{"formula": "VCuAl", "sg": "P4/nmm, no. 129", "xc": "MACE-MPA-0 (machine-learned potential)", "enthalpy of formation [eV per atom]": -0.21}